MnB2 (space group P6/mmm), O substituting for B, 1 in 16 by DFT (PBEsol) → length of lattice vector a 2.992 Å, c lattice constant 2.894 Å, average bond length at the dopant site (3 nearest neighbors) 1.689 Å, ΔV/V (per-atom volumes) 1.604 %
α-quartz GeO2 (space group P3221), F substituting for O, 5.56% F by DFT (PBEsol) → length of lattice vector a 5.059 Å, c lattice constant 5.739 Å, average bond length at the dopant site (2 nearest neighbors) 1.936 Å, ΔV/V (per-atom volumes) 2.844 %